v2-sregTM predicts that NaRuFeP2 in F222 (F222 ordering) has a D(E) averaged from about 0.4 eV below to about 0.4 eV above EF of 0.517 states/eV per atom.

LDA predicts that W3GaC2 in P63/mmc (biaxially strained by -1.6% in the (0001) plane) has a D(E) averaged from about 0.4 eV below to about 0.4 eV above EF of 0.624 states/eV per atom.

AM05 gives MnNi3Ga2 in P-3m1 (parallel spin alignment) a D(E) averaged from about 0.4 eV below to about 0.4 eV above EF of 0.621 states/eV per atom, a DOS spin polarization near EF of -22.83 % and a largest atomic spin magnetic moment of 3.230 Bohr magnetons.

r2SCAN predicts that YMn2Co2 in I4/mmm (+0.5% biaxial strain in the (110) plane) (remark: doubtful) has a D(E) averaged from about 0.4 eV below to about 0.4 eV above EF of 0.597 states/eV per atom, a largest atomic spin magnetic moment of 3.453 Bohr magnetons, an E_strain of 0.503 meV/atom and an average in-plane stress (tensile positive) of 1.045 GPa.

HLE17 gives Sr3Cr2N8 in R-3m (cell parameters taken from Sr3Cr2O8) a D(E) averaged from about 0.4 eV below to about 0.4 eV above EF of 0.184 states/eV per atom, a DOS spin polarization near EF of -100 % and a largest atomic spin magnetic moment of 1.194 Bohr magnetons.

r2SCAN+D3(BJ) gives C12H16Cl2AgN4O2 in P-1 (remark: doubtful: a missing or small moment may come from starting with too little spin, or none) a D(E) averaged from about 0.4 eV below to about 0.4 eV above EF of 0.073 states/eV per atom.

HSE06 gives Ti4CoNi3 in P-1 (ordering with P-1 symmetry, 50% of pairs unlike) a D(E) averaged from about 0.4 eV below to about 0.4 eV above EF of 0.489 states/eV per atom.

MS-PBEl gives MgAl2Nb6C3 in Cc a D(E) averaged from about 0.4 eV below to about 0.4 eV above EF of 0.373 states/eV per atom.